Computed values

Compound & Space group & System & Theory & Remark & Computed minimum direct energy gap [eV] \\
\hline
ordered Si0.5Ge0.3Sn0.2 & #8 & +1.5% uniaxial strain along [001], other dimensions held & DFT (PBEsol) & doubtful: the gap is so narrow that the bands may be crossed or inverted & 0.293 \\